Computed values

Q: What does r2SCAN+rVV10 give for the band of the antisymmetric C-H stretch of CH3 bonded to C (2 modes per cell) at the reacting site after the step O-H* + SiMe3(OEt) → O-SiMe2(OEt)* + CH4 on a-SiO2 with 4.1 surface OH sites per nm² (1.5 nm² cell) (remark: such values missed their lab check in r2SCAN+rVV10; one small patch, and a learned potential made the glass; the product may have lower forms)?
A: The harmonic vibrational frequency of the band's lowest mode is 3104 cm-1, the highest harmonic frequency in the band is 3118 cm-1, the ν̃_harm (E ⊥ surface) is 3116 cm-1 and the ν̃_harm for in-plane polarised light is 3106 cm-1.

Task: estimate the r2SCAN+rVV10 result for the band of the bend of SiH bonded to three Si (4 modes per cell) at the reacting site after the step H2O(g) → OH* + H* (at two bonded surface atoms (bare Si and bare Si)) on Si(110) with adsorbed H covering the rest of the surface (1.3 nm² cell) (remark: the product may have lower forms).
Answer: harmonic vibrational frequency of the band's lowest mode 614 cm-1 and highest harmonic frequency in the band 657 cm-1

Task: estimate the r2SCAN+rVV10 result for the band of the rock of NH2 bonded to Si (mixed with the motion of the slab's own bonds; 7 modes per cell) at the reacting site before the step N-H* + MoF6 → N-MoF5* + HF on β-Si3N4(0001) functionalized with NH2 at 6.0/nm² and NH at 6.0/nm² (1.5 nm² cell) (remark: such values missed their lab check in r2SCAN+rVV10; other bonds also changed, which the equation doesn't show).
Answer: harmonic vibrational frequency of the band's lowest mode 869 cm-1, highest harmonic frequency in the band 910 cm-1, ν̃_harm (E ⊥ surface) 901 cm-1 and ν̃_harm for in-plane polarised light 876 cm-1